Calculated properties

Within r²SCAN+rVV10, the tungsten molybdenum sulfide WMo2S6 (P3m1) (remark: without LO-TO splitting) is found to have a top zone-centre optical mode of 473 cm^-1.